First-principles data

Compound  Symmetry  Case  Theory  Result
U2Cu2As3O  P4/nmm, no. 129  La_U (12-fold site), 25% La  r²SCAN  density of states within about 0.4 eV of the Fermi level 0.479 states/eV per atom; spin polarisation near the Fermi level 74.89 %; net spin moment of the cell 6.25 μB; largest spin moment on one atom 2.127 μB
TiNbWAl5  P4/mmm, no. 123  Ga_Al (next to 6 Al, 2 Nb, 2 Ti and 2 W), 1 in 20  r²SCAN  density of states within about 0.4 eV of the Fermi level 0.512 states/eV per atom